{"compound": "bare Mo(110) versus methylated amorphous SiO2 (a model of SiOCH), with 2.8 Si-CH3 and 1.4 OH per nm²", "system": "initial uptake of bis(ethylcyclopentadienyl)ruthenium after the inhibitor ethanol (100 Pa; a full layer wherever it stays), precursor at 10 Pa", "method": "transition-state theory on r2SCAN+rVV10 (no better than guessing on published processes)", "remark": "this method missed its lab check on sticking probabilities; first steps on ideal surfaces, not a film's selectivity; one patch of a glass that a learned potential made; the limits are for a further step that takes 1 s or no time; the slab may have a lower form; this approach missed its lab check on selectivity; uptake on Mo(110) is rough; uptake on SiOCH is rough", "lower limit of log10 of the uptake rate on Mo(110) over that on SiOCH (150 °C)": 8.3, "upper limit of log10 of the uptake rate on Mo(110) over that on SiOCH (150 °C)": 12.2}